When a C atom (bonded to H and 2 N) of intact adsorbed imidazole on dehydrated amorphous SiO2 with strained, exposed Si sites and 1.4 free OH/nm² (surface coverage 0.69 nm⁻²) is calculated with r²SCAN+rVV10 (remark: one small patch, and a learned potential made the glass; the surface is metastable, as it has a lower form), the bond length C-H is 1.08 Å, the shortest bond length C-N is 1.33 Å, the longest bond length C-N is 1.34 Å and the height above the adsorbate-free surface's top heavy atom is 0.8 Å.
We ran HSE06 on r²SCAN geometries on an O atom (bonded to 1 In and 2 Ga; 2.66 Å from the defect) at an O vacancy holding two H (charge +2; as one H on metal and a hydroxyl; the missing O was bonded to 1 In, 1 Ga and 1 Zn; nearest metals Zn at 1.9 Å, Ga at 2.0 Å, In at 2.5 Å, Ga at 2.7 Å and Ga at 3.1 Å) in InGaZnO4 (amorphous) (remark: such values missed their lab check; a learned potential made the glass) and found that its quadrupole coupling C_Q of ¹⁷O is 5.09 MHz.